DFT results

r²SCAN gives FeCrO$_4$(OH) (P$\bar{1}$) a formation energy of -1.61 eV/atom.
PET-OMat, harmonic (on a structure that the potential relaxed and DFT didn't) predicts that KNi$_2$O$_4$ (Pmmn) (element: Ni) has a highest phonon at Γ without the LO shift by a learned potential of 643 cm⁻¹, a lowest phonon among the waves that double the cell (negative if imaginary) by a learned potential of -30 cm⁻¹ and a top of the phonon spectrum by a learned potential of 643 cm⁻¹.
r²SCAN gives LuAgSi (P-62m) a shear modulus of 65 GPa and a Young's modulus of 162 GPa.
r²SCANh gives TlBaO$_2$Br (P4mm) a magnetic moment of 0.00 μB/atom.
r²SCAN gives NaZr2TiF11 (C2/m) a formation energy of -3.76 eV/atom.
r²SCAN+rVV10 predicts that Tl4BiO2F3 (P4/nmm) has a formation energy of -1.52 eV/atom.
r²SCAN gives Föppl-structure dilithium peroxide a density of 2.39 g/cm³, an energy above competing phases of -34 meV/atom and a cohesive energy of 3.74 eV/atom. When it is measured, the density is 2.31 g/cm³ (hexagonal, 298 K).
r²SCAN gives CaFe$_2$S$_4$ (C2/c) a formation energy of -1.05 eV/atom.
GGA-PBE gives PbHfF7 (Pm) a share of Pb s in the valence edge of 35 %.
PBEsol, quasi-harmonic to first order predicts that RbMoRe$_2$As$_3$ (P2$_1$/m) has a mean linear thermal expansion at 300 K by PBEsol of 18.6 10⁻⁶/K, a mean Grüneisen parameter at 300 K by PBEsol of 0.65 and a thermal pressure coefficient at 300 K by PBEsol of 1.06 MPa/K.
HSE predicts that Cs$_2$RbYBr$_6$ (P2$_1$/c) has a calculated least direct gap of 5.82 eV.
GGA-PBE gives KLaF4 (P3) (no spin) a formation energy of -3.70 eV/atom.